Computed values

crystal; symmetry; method; ΔE(VB1–VB2) [eV]
TlPb2Ta3O10; P4/mmm, No. 123; r2SCAN; 0.13
RbNa2AcBr6; R3, No. 146; r²SCAN+rVV10; 0.00
NaHoCdCl6; P-31c, No. 163; r²SCAN+rVV10; 0.00
Li2HgGeSe4; I-42m, No. 121; r²SCAN+rVV10; 0.00
Ga2Se2S; Cc, No. 9; r2SCAN; 0.50
thallium(I) dihydrogen phosphate (TlH2PO4); P2_1/c, No. 14; r2SCAN; 0.00
CaScO(BO3); Pnma, No. 62; r2SCAN; 0.06
TlTm(SO4)2; C2/m, No. 12; r2SCAN; 0.01
RbTbIn2I6; R3, No. 146; r²SCAN+rVV10; 0.70
C15H14BrN2O3V; Pc, No. 7; r²SCAN+rVV10; 0.00
C18H18N4O8S2Zn; P-1, No. 2; r²SCAN+rVV10; 0.33
Hf2ZrN4; Cmcm; r2SCAN; 0.24
Ba2HfZrSe6; Fm-3m; r²SCAN+rVV10; 0.00
Li2CaHfSe4; P2/m; r2SCAN; 0.00
KAuCl2; R-3m, No. 166; r²SCAN+rVV10; 0.30
Cs2NaSe2; C2/m, No. 12; r²SCAN+rVV10; 0.15
RaSi6ON8; Imm2, No. 44; r2SCAN; 0.32
Sb2SeBr; R-3m, No. 166; r²SCAN+rVV10; 0.00
Tl2PtBr2Cl4; I4/mmm, No. 139; r²SCAN+rVV10; 0.00
C15H12N4O4; P-1, No. 2; r²SCAN+rVV10; 0.02
(H3O)LiSO4; Pna2_1, No. 33; r2SCAN; 0.00
Fr2KBiF6; Fm-3m, No. 225; r2SCAN; 1.98
LiAgSr2Br6; R3, No. 146; r²SCAN+rVV10; 0.00
C18H14ClNO3; P2_1, No. 4; r²SCAN+rVV10; 0.09